First-principles data

Formula & Space group & Case & Functional & Remark & Hole mass (harmonic mean over directions) [m_e] \\
\hline
BeBrCl & Ima2 & - & PBE+D3(BJ) & doubtful & 3.275 \\
BiSbS₃ & - & isolated sheet, in-plane εxx = εyy = +6% & DFT (PBE) & doubtful & 1.298 \\
Cs₄ClBr₃ & Cmmm & - & DFT (PBE) & doubtful & 1.585 \\
WMoO6 & P21 & -2.25% uniaxial strain along [010] & DFT (PBE) & - & 1.684 \\